Simulation summary

crystal	space group	case	theory	result
orthorhombic WV3O8	Cmmm	-	MACE-MPA-0 (machine-learned potential)	volume 11.1 Å³ per atom
SnSSe	C2/m	+1% uniaxial strain along [010]	PBE0@PBE	calculated smallest direct gap 2.276 eV